DFT results

1. interstitial H in amorphous In2O3 (in cells of 150 atoms): DFT-r2SCAN (remark: a learned potential made the glass; the activation energy is too high, to judge by measurements on In-Ga-Zn oxides) standard deviation over samples of the long-range migration barrier from the deepest site, charge +1 0.11 eV